Calculated properties

- CsAgBr2(0 1 0) surface (Cmcm, no. 63), top layer Br, then Cs, from the bulk band edges: r2SCAN+rVV10 IP 4.90 eV